Calculated properties

At the transition-state theory on r2SCAN+rVV10 level, the reaction Mo(NMe2)4 → Mo(NMe2)3* + NMe2* (Mo(NMe2)4 = tetrakis(dimethylamido)molybdenum) at a full inhibitor layer of butanethiol (bound by BuSH → C4H9* + S* + ½ H2; 2.7 per nm²) on W(110) (clean surface) (1.48 nm² supercell, gas pressure 10 Pa) (remark: not checked against measurements; an unconfirmed saddle; the inhibitors move aside, over an unknown barrier; the product can fall back, so it assumes a further step that takes 1 s; with estimated vibrations) shows a log10 of the net rate per site in s⁻¹, ignoring competing reactions (150 °C) of -16.2, a log10 of the net rate per site in s⁻¹, ignoring competing reactions (250 °C) of -14.4 and a log10 of the net rate per site in s⁻¹, ignoring competing reactions (350 °C) of -13.9.
At the transition-state theory on r2SCAN+rVV10 level, the reaction Si-H* + SiMe3(NMe2) → Si-SiMe3* + HNMe2 (SiMe3(NMe2) = (dimethylamino)trimethylsilane) on Si$_{0.5}$Ge$_{0.5}$(100)-(2×1):H (1 H per dimer atom) (1.22 nm² supercell, gas pressure 10 Pa) (remark: this method missed its lab check on sticking probabilities; one random arrangement of the alloy; with estimated vibrations) shows a log10 of the net rate per site in s⁻¹, ignoring competing reactions (150 °C) of -13.0, a log10 of the net rate per site in s⁻¹, ignoring competing reactions (250 °C) of -10.9, a log10 of the net rate per site in s⁻¹, ignoring competing reactions (350 °C) of -9.4 and a log10 of the net rate per site in s⁻¹, ignoring competing reactions (450 °C) of -8.4.
According to transition-state theory on r2SCAN+rVV10, the reaction O-H* + SiHCl3 → O-SiHCl2* + HCl on methylated amorphous SiO2 (a model of SiOCH), with 2.8 Si-CH3 and 1.4 OH per nm² (1.45 nm² cell, gas at 10 Pa) (remark: this method missed its lab check on sticking probabilities; a higher saddle may lie on the way; one patch of a glass that a learned potential made; the slab may have a lower form) has a log10 of the net rate per site in s⁻¹, ignoring competing reactions (150 °C) of -6.1, a log10 of the net rate per site in s⁻¹, ignoring competing reactions (250 °C) of -5.1, a log10 of the net rate per site in s⁻¹, ignoring competing reactions (350 °C) of -4.3 and a log10 of the net rate per site in s⁻¹, ignoring competing reactions (450 °C) of -3.8.
At the transition-state theory on rev-vdW-DF2//r2SCAN+rVV10 level, the reaction TiCl4 → TiCl4* (between the inhibitors) at a full inhibitor layer of acetylacetone (enol) (bound by Hacac → C5H7O2* + ½ H2; 3.4 per nm²), less one molecule per cell, on clean (100) surface of TiN (1.78 nm² supercell, gas pressure 10 Pa) (remark: not checked against measurements; from a constrained structure, not a true saddle; the adsorbed precursor is ionized, so this holds only at about one per cell; the product can fall back, so it assumes a further step that takes 1 s; the top may be a constrained point on the way into the layer; with estimated vibrations) shows a log10 of the net rate per site in s⁻¹, ignoring competing reactions (150 °C) of 3.4, a log10 of the net rate per site in s⁻¹, ignoring competing reactions (250 °C) of 0.3 and a log10 of the net rate per site in s⁻¹, ignoring competing reactions (350 °C) of -1.8.